First-principles data

crystal  case  method  remark  binding energy (positive if bound) relative to interstitial H 7.9 Å into the Si (Fermi level at mid-gap of Si) [eV]  binding energy (positive if bound) relative to interstitial H 7.9 Å into the Si (Fermi level at the CBM of Si) [eV]
substitutional N on the Si site with added H near the HfO2/Si(001) interface  2.1 Å beneath the top (001) surface of Si in contact with HfO2, interface 1  HSE06  one site in one model; includes a wider rearrangement of the stack; not checked against measurements  2.25  1.75